formula; space group; case; functional; remark; equilibrium E_a for V-vacancy-assisted diffusion from the ground-state site, V-rich [eV]; equilibrium activation energy for diffusion by the V vacancy mechanism, relative to its most stable site (N-rich limit) [eV]
VN; P-6m2; dissolved Ni, rich limits set by the pure elements or spontaneous vacancies, ignoring other compounds; RPBE on r2SCAN geometries; the same calculation in r2SCAN missed its lab check; 5.79; 3.85